(210)-oriented AgFHgSe surface (No. 51); r²SCAN (remark: perhaps lowered by a distortion); E_surf: 0.26 J m-2
ZnAlSbTe (Pmn21), (010) surface; r²SCAN; E_surf: 0.28 J m-2
(001)-oriented orthorhombic NaO3Ta surface (No. 62); r²SCAN; E_surf: 1.32 J m-2
ScB3O6 (C2), (100) surface; r²SCAN; E_surf: 0.76 J m-2
In2GeS4 (C2/m), (100) surface; r²SCAN; E_surf: 0.07 J m-2
Y2CuGe3 (P6/mmm), (11-20) surface; r2SCAN+rVV10; E_surf: 1.34 J m-2
(110)-oriented BiRhS surface (No. 198); r2SCAN+rVV10; E_surf: 1.30 J m-2
VCrC (P21212), (120) surface; r²SCAN; E_surf: 2.87 J m-2
(20-1)-oriented Al8Fe3 surface (No. 15); r2SCAN+rVV10; E_surf: 1.90 J m-2
Dy3Cu3Sb4 (I-43d), (211) surface; r²SCAN (remark: may be polar); E_surf: 1.09 J m-2
(100)-oriented O56P16Ta7 surface (No. 2); r²SCAN; E_surf: 0.67 J m-2
(201)-oriented Mg6MnO8Zn surface (No. 123); r2SCAN+U; E_surf: 1.29 J m-2